the dissociation of adsorbed N2O into adsorbed NO and N on Rh(111) was studied in rev-vdW-DF2 (remark: not checked against measurements), where its energy of reaction with all species adsorbed separately equals -1.91 eV.